Tl3Sc(PO4)2 [#164] by r2SCAN shifted to the HSE06 gap -> direct absorption onset at α = 1 μm⁻¹ 4.73 eV, theoretical blueshift of the absorption onset from the bandgap 0.12 eV, direct absorption onset at α = 10 μm⁻¹ 4.88 eV, coefficient of direct absorption for 589 nm light 0.00 per μm, photovoltaic efficiency limit of a 0.5 μm film from direct optical transitions 0.0 %